Simulation summary

Q: What does PBE give for HfO8Ta3 (C2/m)?
A: The DOS within ~0.4 eV of E_F is 0.442 states/eV per atom.

Task: estimate the PBEsol result for Al_Cd (site 2 of 3) in Cd5Se6Zn (R3) (1 out of 10).
Answer: substitution energy 0.50 eV

Task: estimate the PBE result for neutral Y_i in rock salt yttrium monobismuthide (Fm-3m) (32-site supercell).
Answer: DOS within ~0.4 eV of E_F 0.298 states/eV per atom

Task: estimate the HSE06 result for a (11-20)-oriented surface of Cd2Te3Zn (P3m1) (slab thickness = 4.5 Å).
Answer: computed lowest direct bandgap 2.893 eV

Task: estimate the PBEsol result for PaSO (F-43m) (remark: doubtful: the cell and its end members may not have kept one structure).
Answer: enthalpy of mixing ΔH_mix from the Fm-3m end members PaO2 and PaS2 506.2 meV/atom

Q: What does PET-OMat-S (machine-learned potential) give for a sheet of GeSb2SeTe3 (R3m) (1 layer) (remark: doubtful: it includes the strain energy of another functional's geometry)?
A: The cleaving energy is 0.09 J/m2.

Task: estimate the PBEsol result for a (11-20)-oriented surface of NiPdSi4 (R-3m) (slab thickness = 7.9 Å).
Answer: average nearest-neighbor distance 2.359 angstrom, film thickness (nucleus to nucleus) 6.077 angstrom and shortest nearest-neighbor distance 2.281 angstrom

Task: estimate the RPBE result for a (001) film of TaB (about 8 Å thick, with Nb for the outermost Ta).
Answer: E_vac − E_F 3.31 eV

Q: What does PET-OMat-S (machine-learned potential) give for a (11-20)-oriented surface of AuPd (P-6m2) (slab thickness = 8.4 Å)?
A: The surface formation energy is 1.22 J/m2.

Task: estimate the PBEsol result for AlGa3InN8Y3 (C222) (remark: doubtful: the cell and its end members may not have kept one structure).
Answer: enthalpy of mixing ΔH_mix from the C222 end members Y3In4AlN8 and Y3Ga4AlN8 -0.481 meV/atom

Q: What does GFN1-xTB (tight binding) give for AlB3P4 (P-4m2)?
A: The computed widest DOS gap near the Fermi level E_F is 1.103 eV and the computed highest occupied to lowest unoccupied eigenvalue gap is 1.103 eV.

Q: What does rigid-ion Morse (force field) give for Ca3CoO6Ti (R-3c)?
A: The C44 is 54.61 GPa, the highest zone-center phonon frequency of the computed cell is 796.4 1/cm, the ν (Hill average) is 0.286, the isotropic aggregate V_P is 6.867 km/s, the transverse sound velocity v_t of the polycrystalline aggregate is 3.759 km/s and the elastic Debye temperature θ_D is 542.1 K.

Task: estimate the PBE result for CrMo2N4Nb (P-6m2).
Answer: DOS within ~0.4 eV of E_F 0.470 states/eV per atom

Task: estimate the PBE+U result for a (010)-oriented surface of CoF4Li (P2_1/c) (slab thickness = 4.8 Å) (remark: not the ground state).
Answer: net magnetization 0.67 μB/atom

Task: estimate the Stillinger-Weber (force field) result for HgTe2Zn (P-4m2).
Answer: atomic volume 30.9 Å3/atom

Task: estimate the PBE result for neutral V_Cd (site 1 of 5) in Cd5Se2Te3 (Cm) (30-site supercell).
Answer: average outward displacement of the defect's nearest neighbors -0.128 angstrom and largest host-atom relaxation distance 0.258 angstrom